DFT results

Compound  Method  lg(k_fwd/s⁻¹) at 200 °C  lg(k_fwd/s⁻¹) at 300 °C  lg(k_fwd/s⁻¹) at 400 °C  log10 of the reverse rate constant in s⁻¹ at 300 °C, per site at unit coverages  log10 of the reactive sticking coefficient at 300 °C
splitting of surface-bound MoCl4 into surface-bound MoCl3 and one chlorine adatom on the molybdenum/silicon-terminated (110) face of tetragonal MoSi2  harmonic transition-state theory on RPBE//rev-vdW-DF2  7.2  8.3  9.0  8.9  0.0